formula  case  functional  remark  result
Na + Kr system (two neutral atoms in free space)  lowest-lying state found, measured from the free-atom dissociation limit  scalar-relativistic MP2  not checked against measurements  interaction energy (1.1 Å apart) 53.71 eV; interaction energy (1.2 Å apart) 38.72 eV; interaction energy (1.3 Å apart) 27.99 eV; interaction energy (1.4 Å apart) 20.06 eV; interaction energy (1.5 Å apart) 14.24 eV; interaction energy (1.6 Å apart) 10.03 eV
the product complex of the gas-phase abstraction NbBr5 + CH3 → NbBr4 + CH3Br  doublet  PBE0-D3(BJ)//ωB97X-D3(BJ)  not checked against measurements  enthalpy at 298 K relative to the separated reactants -114.2 kJ/mol
wurtzite AlN with 33.3% Y on the cation sublattice  (0001) film, εxx = εyy = 0%, single SQS cell (Al32Y16N48)  r2SCAN+rVV10  not checked against measurements  longitudinal sound speed along c at open circuit 8.03 km/s
clean (0001) surface of cobalt  reaction [C2H3O2]* + MoCl5 → Cl* + [C2H3O2]MoCl4* at a full inhibitor layer of acetic acid (bound by AcOH → C2H3O2* + ½ H2; 6.8 per nm²), less one molecule per cell,, surface cell area 1.47 nm², p = 10 Pa  transition-state theory on r2SCAN+rVV10  not checked against measurements; from a constrained structure, not a true saddle; the adsorbed precursor is ionized, so this holds only at about one per cell; the product can fall back, so it assumes a further step that takes 1 s; the rate leaves out the wait in a deeper state, so may be far too fast; the top may be a constrained point on the way into the layer; with estimated vibrations  log10 of the net rate per site in s⁻¹, ignoring competing reactions (250 °C) 3.6; log10 of the net rate per site in s⁻¹, ignoring competing reactions (400 °C) 2.5; log10 of the net rate per site in s⁻¹, ignoring competing reactions (550 °C) 0.0
antimony-doped Hf0.5Zr0.5O2 in the polar Pca2_1 phase, Sb on 6.25% of cation sites with compensating V_O on 1.56% of O sites  fully relaxed, one Hf15Zr15Sb2O63 special quasirandom structure (SQS), single-domain, x_1 along the long axis and x_3 along P, with P referenced to fluorite  LDA  not checked against measurements  piezoelectric constant e33 -1.45 C/m²; piezoelectric constant e31 -1.24 C/m²; piezoelectric constant e32 -1.45 C/m²; piezoelectric constant e15 -0.20 C/m²; piezoelectric constant e24 0.70 C/m²
sapphire (Al2O3)  substitutional nitrogen on the oxygen site, lowest-energy structure taken separately for each charge  HSE06  not checked against measurements  transition level above valence band (0/-1) 2.94 eV; pressure coefficient of the transition level's height above the valence band (0/-1) 6 meV/GPa; pressure coefficient of the transition level's depth below the conduction band (0/-1) 46 meV/GPa
amorphous HfO2 surface bearing 6.7 OH groups per nm²  reaction [C2H5O]* + HfCp(NMe2)3 → NMe2* + [C2H5O]Hf(C5H5)(NMe2)2 (HfCp(NMe2)3 = (cyclopentadienyl)tris(dimethylamido)hafnium) at a full inhibitor layer of ethanol (bound by EtOH + OH* → C2H5O* + H2O; 5.9 per nm²), surface cell area 1.19 nm², p = 10 Pa  transition-state theory on HSE06-D3(BJ)//r2SCAN+rVV10  not checked against measurements; a higher saddle may lie on the way; from a constrained structure, not a true saddle; one patch of a glass that a learned potential made; the constraint may raise the top; with estimated vibrations  log10 of the rate constant of the reaction from the adsorbed state in s⁻¹ (250 °C) -24.5
clean (111) surface of copper  reaction SiMe2(NMe2)2 → C6H17N2Si* + H* (by C-H scission; SiMe2(NMe2)2 = bis(dimethylamino)dimethylsilane), A = 0.88 nm² per cell  optB88-vdW//r2SCAN+rVV10  r2SCAN+rVV10 missed its lab check on barriers  activation barrier (from the adsorbed state) 0.98 eV; transition-state energy (relative to the separated reactants) 0.04 eV